Formula & System & Theory & Remark & Result \\
\hline
melt-quenched amorphous InGaZnO4 (quench rate 270 K/ps) & In atom (bonded to 5 O; 3.71 Å from the defect) at interstitial H (charge +1; as a hydroxyl; nearest metals Ga at 2.5 Å, In at 2.7 Å, Zn at 3.0 Å, In at 3.2 Å and Ga at 3.6 Å) & HSE06 on r2SCAN geometries & such values missed their lab check, which had only other elements; a learned potential made the glass & nuclear quadrupole interaction constant C_Q(¹¹⁵In) -178 MHz \\
a-In–Ga–Zn–O with cation ratio In:Ga:Zn = 4:1:1 & In atom (bonded to 5 O; 3.87 Å from the defect) at an O vacancy (charge +2; the missing O was bonded to 3 In and 1 Zn; nearest metals Zn at 2.1 Å, In at 2.4 Å, In at 2.7 Å, In at 2.8 Å and Ga at 3.2 Å) & r²SCAN & such values missed their lab check, which had only other elements; a learned potential made the glass; includes a lasting rearrangement of the glass & nuclear quadrupole interaction constant C_Q(¹¹⁵In) 200 MHz; asymmetry η_Q of the quadrupole coupling tensor 0.18 \\
a-In–Ga–Zn–O with cation ratio In:Ga:Zn = 10:1:1 & In atom (bonded to 6 O; 3.81 Å from the defect) at interstitial H (charge -1; as a hydroxyl; nearest metals In at 2.6 Å, Ga at 2.7 Å, In at 2.7 Å, In at 2.7 Å and In at 2.8 Å) & r²SCAN & such values missed their lab check, which had only other elements; a learned potential made the glass; it may ionize in a larger cell; metals trap two of the electrons, and in HSE06 such forms are almost never as stable as charge +1 & nuclear quadrupole interaction constant C_Q(¹¹⁵In) 200 MHz; asymmetry η_Q of the quadrupole coupling tensor 0.55 \\
amorphous In-Ga-Zn oxide (In:Ga:Zn = 4:2:3) & In atom (bonded to 4 O; to 5 O without the defect; 2.43 Å from the defect) at an O vacancy holding one H (charge +1; as H on metal; the missing O was bonded to 3 In; nearest metals In at 2.1 Å, In at 2.2 Å, In at 2.4 Å, In at 3.1 Å and In at 3.2 Å) & LAK on r2SCAN geometries & such values missed their lab check, which had only other elements; a learned potential made the glass & nuclear quadrupole interaction constant C_Q(¹¹⁵In) 193 MHz \\
a-In–Ga–Zn–O with cation ratio In:Ga:Zn = 2:1:1 & In atom (bonded to 5 O; 3.68 Å from the defect) at an O vacancy holding one H (charge -1; as H on metal; the missing O was bonded to 3 In and 1 Ga; nearest metals In at 1.8 Å, In at 2.4 Å, Ga at 2.6 Å, In at 3.5 Å and In at 3.6 Å) & r²SCAN & such values missed their lab check, which had only other elements; a learned potential made the glass; it may ionize in a larger cell; metals trap two of the electrons, and in HSE06 such forms are almost never as stable as charge +1; includes a lasting rearrangement of the glass & nuclear quadrupole interaction constant C_Q(¹¹⁵In) -86 MHz; asymmetry η_Q of the quadrupole coupling tensor 0.56 \\
a-In–Ga–Zn–O with cation ratio In:Ga:Zn = 5:1:6 & In atom (with a share of the trapped electrons; neighbours O at 2.16, 2.19 and 2.21 Å; nearest metal Zn at 2.64 Å; 3.49 Å from the defect) at interstitial H (charge -1; as a hydroxyl; nearest metals Zn at 2.4 Å, Zn at 2.5 Å, Zn at 2.5 Å, Ga at 2.7 Å and In at 2.8 Å) & HSE06 on r2SCAN geometries & such values missed their lab check, which had only other elements; a learned potential made the glass; it may ionize in a larger cell; metals trap two of the electrons, and in HSE06 such forms are almost never as stable as charge +1; includes a lasting rearrangement of the glass & nuclear quadrupole interaction constant C_Q(¹¹⁵In) -245 MHz; asymmetry η_Q of the quadrupole coupling tensor 0.56 \\